Formula	Space group	Case	Method	Remark	Result
CaCuOSe	Pmmm, #47	with the lattice vectors of CaCuOS	PBE+D4	doubtful	density of states N(E) averaged over approximately EF ± 0.2 eV 0.245 states/eV per atom
O6PbSnSrTi	Pmmm, #47	-	LDA+U	-	calculated Eg 2.6 eV